Calculated properties

Formula & Case & Functional & Remark & Result \\
\hline
a-Si3N4 with an areal density of 4.3 per nm² for NH2 and 4.3 per nm² for NH & reaction [C2H2N3]* + Ru(EtCp)2 → EtCp* + [C2H2N3]Ru(EtCp) (Ru(EtCp)2 = bis(ethylcyclopentadienyl)ruthenium) at a full inhibitor layer of 1,2,4-triazole (bound by triazole + NH2* → C2H2N3* + NH3; 3.4 per nm²), 1.16 nm² cell, gas at 10 Pa & transition-state theory on ωB97M-V//r2SCAN+rVV10 & not checked against measurements; from a constrained structure, not a true saddle; its edge-sharing tetrahedra may be unusually reactive; one patch of a glass that a learned potential made; the final products' energy is unknown; the slab has a lower form; with estimated vibrations & log10 of the net rate per site in s⁻¹ at 150 °C, ignoring competing reactions -51.3; log10 of the net rate per site in s⁻¹ at 250 °C, ignoring competing reactions -41.8; log10 of the net rate per site in s⁻¹ at 350 °C, ignoring competing reactions -35.3 \\
H-passivated Si(100)-2×1 with each dimer atom bonded to one H & reaction AcOH → C2H4O2* (in which the surface's Si-Si bond parts; AcOH = acetic acid), 1.18 nm² cell, gas at 10 Pa & transition-state theory on HSE06-D3(BJ)//r2SCAN+rVV10 & r2SCAN+rVV10 missed its lab check on sticking probabilities; with estimated vibrations & log10 of the net rate per site in s⁻¹ at 150 °C, ignoring competing reactions -14.8; log10 of the net rate per site in s⁻¹ at 250 °C, ignoring competing reactions -11.9; log10 of the net rate per site in s⁻¹ at 350 °C, ignoring competing reactions -10.0; log10 of the net rate per site in s⁻¹ at 450 °C, ignoring competing reactions -9.1 \\
a-SiO2 with a surface OH coverage of 4.1 per nm² & reaction Mo(CO)6 → Mo(CO)5* + CO at a full inhibitor layer of CF3COOH (bound by CF3COOH + OH* → C2O2F3* + H2O; 3.4 per nm²), 1.45 nm² cell, gas at 10 Pa & transition-state theory on rev-vdW-DF2//r2SCAN+rVV10 & not checked against measurements; an unconfirmed saddle; one patch of a glass that a learned potential made; the slab has a lower form; with estimated vibrations & log10 of the net rate per site in s⁻¹ at 150 °C, ignoring competing reactions -17.6; log10 of the net rate per site in s⁻¹ at 250 °C, ignoring competing reactions -14.3; log10 of the net rate per site in s⁻¹ at 350 °C, ignoring competing reactions -12.1 \\
bare Cu(111) slab & reaction Ru(EtCp)2 → C14H17Ru* + H* (by C-H scission; Ru(EtCp)2 = bis(ethylcyclopentadienyl)ruthenium) at a full inhibitor layer of methanesulfonic acid (bound by MeSO3H → CH3SO3* + ½ H2; 5.4 per nm²), less one molecule per cell,, 1.48 nm² cell, gas at 10 Pa & transition-state theory on rev-vdW-DF2//r2SCAN+rVV10 & not checked against measurements; assumes that the H is carried off; the inhibitors move aside, over an unknown barrier; the reference layer relaxed to a lower form; with estimated vibrations & log10 of the net rate per site in s⁻¹ at 150 °C, ignoring competing reactions -12.9; log10 of the net rate per site in s⁻¹ at 250 °C, ignoring competing reactions -10.6; log10 of the net rate per site in s⁻¹ at 350 °C, ignoring competing reactions -8.9 \\
a-Al2O3 with a surface OH coverage of 7.2 per nm² & reaction C3H9OSi* + H* → C3H10OSi at a full inhibitor layer of chlorotrimethylsilane (bound by SiMe3Cl + H* → SiC3H9* + HCl; 2.7 per nm²), 1.11 nm² cell & transition-state theory on ωB97M-V//r2SCAN+rVV10 & r2SCAN+rVV10 missed its lab check on layers' densities and losses; one patch of a glass that a learned potential made; the slab has a lower form & log10 of the net rate per site in s⁻¹ at 150 °C, ignoring competing reactions 2.7; log10 of the net rate per site in s⁻¹ at 250 °C, ignoring competing reactions 5.8; log10 of the net rate per site in s⁻¹ at 350 °C, ignoring competing reactions 7.9; log10 of the net rate per site in s⁻¹ at 450 °C, ignoring competing reactions 9.1 \\
amorphous Ta2O5 with 4.7 OH per nm² & reaction C4H9S* + H2 → BuSH + H* at a full inhibitor layer of butanethiol (bound by BuSH + OH* → C4H9S* + H2O; 3.1 per nm²), 1.27 nm² cell, gas at 10 Pa & transition-state theory on r2SCAN+rVV10 & this method missed its lab check on layers' densities and losses; one patch of a glass that a learned potential made; the slab has a lower form & log10 of the net rate per site in s⁻¹ at 150 °C, ignoring competing reactions -11.3; log10 of the net rate per site in s⁻¹ at 250 °C, ignoring competing reactions -8.6; log10 of the net rate per site in s⁻¹ at 350 °C, ignoring competing reactions -6.8; log10 of the net rate per site in s⁻¹ at 450 °C, ignoring competing reactions -5.6 \\
bare W(110) & reaction Mo(CO)6 → Mo(CO)5* + CO* at a full inhibitor layer of iodoethane (bound by EtI → C2H4* + I* + ½ H2; 2.7 per nm²), less one molecule per cell,, 1.48 nm² cell, gas at 10 Pa & transition-state theory on r2SCAN+rVV10 & not checked against measurements; an upper limit; other bonds change too; the inhibitors move aside, over an unknown barrier; the reference layer relaxed to a lower form; with estimated vibrations & log10 of the net rate per site in s⁻¹ at 150 °C, ignoring competing reactions 4.2; log10 of the net rate per site in s⁻¹ at 250 °C, ignoring competing reactions 4.2; log10 of the net rate per site in s⁻¹ at 350 °C, ignoring competing reactions 4.1 \\
bare Mo(110) & reaction Mo(cht)(CO)3 → Mo(cht)(CO)2* + CO* (Mo(cht)(CO)3 = tricarbonyl(cycloheptatriene)molybdenum) at a full inhibitor layer of butanethiol (bound by BuSH → C4H9S* + ½ H2; 5.9 per nm²), 1.54 nm² cell, gas at 10 Pa & transition-state theory on rev-vdW-DF2//r2SCAN+rVV10 & not checked against measurements; from a constrained structure, not a true saddle; the final products' energy is unknown; the inhibitors move aside, over an unknown barrier; the top may be a constrained point on the way into the layer; with estimated vibrations & log10 of the net rate per site in s⁻¹ at 150 °C, ignoring competing reactions -72.3; log10 of the net rate per site in s⁻¹ at 250 °C, ignoring competing reactions -59.3; log10 of the net rate per site in s⁻¹ at 350 °C, ignoring competing reactions -50.5 \\